Computed values

Task: estimate the BEEF-vdW on rescaled rev-vdW-DF2 geometries result for I substituting for one Ni atom in the outermost layer of the ferromagnetic Ni(100) surface (structural relaxation displaces iodine from the site) (remark: the same calculation in rev-vdW-DF2 missed its lab check on pure metals; metastable, as the impurity lies lower away from the site).
Answer: substitution energy (I taken from gaseous HI minus ½ H2, Ni returned to ferromagnetic solid Ni) -1.51 eV and segregation energy (from the like site 5.2 Å deep, negative if this site is favored) -3.74 eV

Task: estimate the rev-vdW-DF2 result for the band of the bend of CH bonded to two C (the 6th highest in wavenumber of 9 such; one mode per cell) at the reacting site after the step N-H* + SiPh(OMe)3 → N-SiPh(OMe)2* + MeOH on β-Si3N4(0001) covered with NH2 (6.0 nm⁻²) and NH (6.0 nm⁻²) (supercell cross-section 1.5 nm²) (remark: such values missed their lab check in r2SCAN+rVV10; the product may have lower forms).
Answer: harmonic wavenumber 900 cm-1

Q: What does r²SCAN give for palladium in an interstitial position in α-alumina (R-3c, rhombohedral) (lowest-energy state along the hop path) (remark: not checked against measurements)?
A: The relaxation volume (charge +2, Fermi level at the valence band top) is 18.2 Å³ and the relaxation volume (charge +2, Fermi level at the conduction band bottom) is 34.1 Å³.

Q: What does optB88-vdW on rev-vdW-DF2 geometries give for an ordered monolayer of the thiol C6H6S (R-SH → RS* + ½ H2, R = phenyl) on bare (110)-oriented RuAl surface (areal density 3.19 nm⁻², 2-molecule supercell) (remark: not checked against measurements; r2SCAN+rVV10's magnetism here may be an artefact; noisy by about 0.05 eV)?
A: The work function of the uncoated surface is 4.92 eV.